Crystal & Symmetry & measured & Functional & r2SCAN electronic dielectric constant \\
\hline
Nowotny–Juza LiZnP & - & - & r2SCAN & 8.75 \\
Sr₃Ti₂Si(BO₃)₆ & P1̄ & - & r2SCAN & 3.45 \\
MgSc(CN₂)N & R3m & - & r2SCAN & 4.84 \\
NaGaGeSe4 & I-4 & - & r2SCAN & 5.69 \\
Zn₂SiSe₄ & I4̄ & - & r2SCAN & 6.57 \\
Mg2Pt3O8 & R3m & - & r2SCAN & 5.07 \\
BiNbO₄ & P2/c & - & r2SCAN & 6.32 \\
HgSb₂S₄ & C2/m & - & r2SCAN & 9.44 \\
MgAlPS & R3m & - & r2SCAN & 5.43 \\
Zn₂GeSiAs₄ & I4̄ & - & r2SCAN & 12.12 \\
NaAsS₂ & Cc & - & r2SCAN & 5.38 \\
BeAl₂HfN₄ & Pc & - & r2SCAN & 5.07 \\
ThVO₄Br & Cmcm & - & r2SCAN & 4.27 \\
wurtzite LiF & - & LiF (Fm-3m): electronic permittivity 1.9 (from n squared) & r2SCAN & 1.83 \\
Rb₂Er(SeO₃)F₃ & R3m & - & r2SCAN & 2.75 \\
wurtzite MgTe & P63mc & - & r2SCAN & 4.96 \\